First-principles data

Ge7 Mn2 Y3 (P2/m, monoclinic), neutral vacant germanium site (VGe) (site 3 of 4), 24 atoms per supercell, pure elements as reference
functional: AM05
remark: doubtful: it includes the strain energy of another functional's geometry
formation energy E_f: 2.15 eV

B2 Ba2 Ca1 Pt7 (C2/m, monoclinic), neutral antisite platinum on the barium sublattice (PtBa), 36 atoms per supercell, pure elements as reference
functional: BEEF-vdW
remark: doubtful: it includes the strain energy of another functional's geometry
formation energy E_f: 2.29 eV

Al1 In2 N3 (P3m1, trigonal), neutral vacant nitrogen site (VN) (site 2 of 6), 36 atoms per supercell, pure elements as reference
functional: r²SCAN
formation energy E_f: 1.74 eV

B2 Ba1 Ir2 (I4/mmm, tetragonal), neutral vacant boron site (VB), 25 atoms per supercell, pure elements as reference
functional: PET-OMAD-S (machine-learned potential)
formation energy E_f: 1.56 eV

Br1 H2 I3 Y2 (P3m1, trigonal), neutral interstitial argon (Arᵢ), 32 atoms per supercell, pure elements as reference
functional: PET-OMat-S (machine-learned potential)
remark: doubtful: it includes the strain energy of another functional's geometry
formation energy E_f: 1.87 eV

Ir1 Ni1 Y2 (P4/mmm, tetragonal), neutral antisite iridium on the nickel sublattice (IrNi), 32 atoms per supercell, pure elements as reference
functional: r²SCAN
formation energy E_f: -1.06 eV

In5 Te8 Zn1 (C2, monoclinic), neutral native zinc interstitial (Znᵢ), 28 atoms per supercell, pure elements as reference
functional: r2SCAN+D3(BJ)
remark: doubtful: it includes the strain energy of another functional's geometry
formation energy E_f: 0.49 eV

C3 Ta2 Ti1 (Pmmm, orthorhombic), neutral vacant carbon site (VC) (site 1 of 4), 48 atoms per supercell, pure elements as reference
functional: r²SCAN
formation energy E_f: 0.95 eV

B6 Rh8 Sr3 (Fmmm, orthorhombic), neutral vacant rhodium site (VRh) (site 2 of 3), 34 atoms per supercell, pure elements as reference
functional: PBEsol
formation energy E_f: 3.03 eV

Ca3 Ir2 Si4 (C2/m, monoclinic), neutral antisite iridium on the calcium sublattice (IrCa) (15-fold site), 27 atoms per supercell, pure elements as reference
functional: LDA
remark: doubtful: it includes the strain energy of another functional's geometry
formation energy E_f: 2.82 eV

Ag2 Bi1 F8 Sr1 (P-1, triclinic), neutral vacant fluorine site (VF) (next to 1 Ag, 1 Bi and 1 Sr), 36 atoms per supercell, pure elements as reference
functional: HSE06
remark: doubtful: it includes the strain energy of another functional's geometry
formation energy E_f: 0.90 eV

CaSc2Pd2 (P4/mbm), neutral Ca vacancy, 30-atom cell, from the pure elements
functional: HSE06
remark: doubtful: it includes the strain energy of another functional's geometry
formation energy E_f: 0.93 eV

Al1 Bi1 Mg2 O6 (R3, rhombohedral), neutral vacant oxygen site (VO) (site 2 of 2), 40 atoms per supercell, pure elements as reference
functional: SevenNet-0 (machine-learned potential)
formation energy E_f: 1.39 eV

Au4Ag5InSn2 (P3m1), neutral Ag-on-In antisite, 48-atom cell, from the pure elements
functional: PBEsol
remark: doubtful
formation energy E_f: -0.25 eV

HfTiAsP (P63mc), neutral Ti interstitial, 32-atom cell, from the pure elements
functional: AM05
remark: doubtful: it includes the strain energy of another functional's geometry
formation energy E_f: 1.46 eV

Al5 Co1 Cr1 (P4/mmm, tetragonal), neutral vacant aluminum site (VAl) (11-fold site), 28 atoms per supercell, pure elements as reference
functional: PBEsol
formation energy E_f: 2.10 eV

Pt4 S10 Ti1 (P-3m1, trigonal), neutral vacant sulfur site (VS) (site 4 of 5), 45 atoms per supercell, pure elements as reference
functional: GAM
remark: doubtful: it includes the strain energy of another functional's geometry
formation energy E_f: 0.70 eV

Al1 Cu1 In4 O8 (F-43m, cubic), neutral interstitial hydrogen (Hᵢ), 28 atoms per supercell, pure elements as reference
functional: r²SCAN
formation energy E_f: 0.43 eV

NiPt (C2/m), neutral Pt vacancy (next to 8 Ni and 4 Pt), 32-atom cell, Ni-rich
functional: PBEsol
remark: doubtful: it relaxed to a cell whose proportions differ from the given one's by over 8%
formation energy E_f: 1.74 eV

ordered HgSe₀.₅Te₀.₅ (R3m, rhombohedral), neutral antisite selenium on the mercury sublattice (SeHg) (next to 4 Te), 32 atoms per supercell, pure elements as reference
functional: PET-OMat-S (machine-learned potential)
remark: doubtful
formation energy E_f: 1.12 eV

Rh2 Ru1 (P-3m1, trigonal), neutral interstitial nitrogen (Nᵢ), supercell of 27 atoms, under ruthenium-rich conditions
functional: PBEsol
formation energy E_f: 0.98 eV

BaMgSi (Pnma), neutral Mg-on-Ba antisite, 24-atom cell, from the pure elements
functional: r2SCAN+D4
remark: doubtful: it includes the strain energy of another functional's geometry
formation energy E_f: 1.45 eV

Ag1 Ba4 Ge1 (C2/c, monoclinic), neutral antisite germanium on the silver sublattice (GeAg), 24 atoms per supercell, pure elements as reference
functional: PBEsol
formation energy E_f: -1.07 eV

Al3NP2 (P-4m2), neutral N-on-P antisite (site 1 of 3), 48-atom cell, from the pure elements
functional: HSE06
remark: doubtful: it includes the strain energy of another functional's geometry
formation energy E_f: -0.71 eV

F1 K1 O6 Te3 (R-3, rhombohedral), neutral native oxygen interstitial (Oᵢ), 44 atoms per supercell, pure elements as reference
functional: r2SCAN+D4
remark: doubtful: it includes the strain energy of another functional's geometry
formation energy E_f: 0.19 eV

YRuAl11 (P-1), neutral Y-on-Al antisite (next to 10 Al), 26-atom cell, from the pure elements
functional: r2SCAN+SOC
remark: doubtful: it includes the strain energy of another functional's geometry
formation energy E_f: 0.95 eV

N6 Nb1 Ti4 Zr1 (P3m1, trigonal), neutral antisite zirconium on the niobium sublattice (ZrNb), 48 atoms per supercell, pure elements as reference
functional: HSE06
remark: doubtful: it includes the strain energy of another functional's geometry
formation energy E_f: -1.55 eV

ordered In₀.₁₂₅Al₀.₈₇₅P₀.₇₅As₀.₂₅ (Cm, monoclinic), neutral antisite arsenic on the aluminum sublattice (AsAl) (site 4 of 7), 32 atoms per supercell, pure elements as reference
functional: r²SCAN
formation energy E_f: 2.99 eV

Al5 As3 Ga1 N3 (P1, triclinic), neutral vacant aluminum site (VAl) (next to 5 As), 24 atoms per supercell, pure elements as reference
functional: PET-OMat-S (machine-learned potential)
formation energy E_f: -0.05 eV

Bi3 O1 Se3 (P6₃/m, hexagonal), neutral vacant bismuth site (VBi), 28 atoms per supercell, pure elements as reference
functional: HSE06
remark: doubtful: it includes the strain energy of another functional's geometry
formation energy E_f: -0.39 eV

F6 Na2 Zr1 (P-31m, trigonal), neutral antisite zirconium on the sodium sublattice (ZrNa), 27 atoms per supercell, pure elements as reference
functional: MACE-MPA-0 (machine-learned potential)
formation energy E_f: 3.98 eV

LaNiO6At (P312), neutral O interstitial, 27-atom cell, from the pure elements
functional: HSE06
remark: doubtful: it includes the strain energy of another functional's geometry
formation energy E_f: 2.31 eV